Simulation summary

Sr4Pd6Zn2Al7Ga (I-42m) by PET-OMat-S (machine-learned potential) → formation energy -0.61 eV/atom
Sr2RuRhGe2 (P-4m2), neutral Sr vacancy, 24-atom cell by DFT (r2SCAN) → mean outward shift of the defect site's first shell of neighbours -0.021 Å, largest shift of a host atom 0.066 Å
Be2Ru (P6_3/mmc) by DFT-LDA → density of states within about 0.4 eV of the Fermi level 0.633 states/eV per atom
In6AlP2As5 (R3m) by DFT (PBEsol) → calculated gap between filled and empty levels 0.036 eV
CsKPdH4 (I-4m2), Sr-on-Cs substitution, on 1 of 4 sublattice sites by MS1 (remark: doubtful) → net spin moment of the cell 0.135 μB, largest spin moment on one atom 0.008 μB
LaCuO3(110) surface (Pbcm), 7.6-Å-thick slab by r2SCAN+D3(BJ) → ionization potential 4.38 eV
Pd5S2 (P-1), Mn-on-Pd substitution (10-fold site), on 1 of 20 sublattice sites by DFT (r2SCAN) (remark: doubtful: the average over energy may be far from the value at the Fermi level itself, and can even change the other way) → density of states within about 0.4 eV of the Fermi level 0.526 states/eV per atom
V3Cr5 (Cmmm), Nb-on-vanadium substitution (site 1 of 2), on 1 of 12 sublattice sites by optB88-vdW (remark: doubtful: it includes the strain energy of another functional's geometry) → substitution energy 0.66 eV
V5InB2 (Immm) by DFT (r2SCAN) → bulk modulus 176 GPa
Ta2Nb3VC3 (P3m1) by M06-SX → density of states within about 0.4 eV of the Fermi level 0.221 states/eV per atom
Ge5Si9C2 (Pm), Al substituting for Si (site 4 of 9), 1 in 18 by DFT (r2SCAN) → calculated gap between filled and empty levels 0.000 eV
HfTi2VO8(010) surface (Immm), 9.8-Å-thick slab by hybrid DFT (HSE06) (remark: doubtful: the run may have ended in a false, metastable or unconverged electronic or spin state) → calculated band gap 0.00 eV
Ga2Al3PSb2As2 (C2) by MACE-MPA-0 (machine-learned potential) → volume 25.2 Å³/atom
V2Sn3S10 (C2/m), two-dimensional structure, number of layers: 1 by rVV10 → magnetic moment 0.13 μB/atom
ScHf2B6 (P-31m), neutral B vacancy, 27-atom cell by rMS-RPBEl (remark: doubtful) → density of states within about 0.4 eV of the Fermi level 0.262 states/eV per atom
Mg3ZnTe4 (Cm) by DFT (PBEsol) → formation energy -0.70 eV/atom
SrPtAuSn2(100) surface (P4/nmm), 4.7-Å-thick slab by DFT (r2SCAN) → density of states within about 0.2 eV of the Fermi level 0.474 states/eV per atom
AuAg7 (Fm-3m), neutral Au-site vacancy, 32-atom simulation cell, Au-rich chemical potentials by hybrid DFT (HSE06) (remark: doubtful: it includes the strain energy of another functional's geometry) → formation energy 1.16 eV
CsVSe3(110) surface (C222_1), 12.9-Å-thick slab by HISS (remark: doubtful: it includes the strain energy of another functional's geometry) → surface energy 0.11 J/m2
InGa2P3 (C2) by GW (G0W0 from r2SCAN) (remark: doubtful: the k-mesh, or the interpolation on it, may be too coarse) → calculated widest gap near the Fermi level 1.941 eV, calculated gap between filled and empty levels 1.941 eV
Hf2Zn3In (Fmmm), neutral Hf vacancy (next to 2 Hf, 2 In and 10 Zn), 36-atom cell, from the pure elements by DFT (r2SCAN) → formation energy 2.26 eV
Pt5Se6Te4 (P-3m1), Ga-on-Pt substitution (next to 3 Se and 3 Te), on 1 of 20 sublattice sites by DFT-LDA → density of states within about 0.4 eV of the Fermi level 0.340 states/eV per atom
Al5BN3As3 (P3m1) by r2SCAN+rVV10 → density of states within about 0.4 eV of the Fermi level 0.078 states/eV per atom
Rh4NiSi2 (R-3m), As-on-Si substitution, on 1 of 8 sublattice sites by DFT (PBEsol) → substitution energy 0.91 eV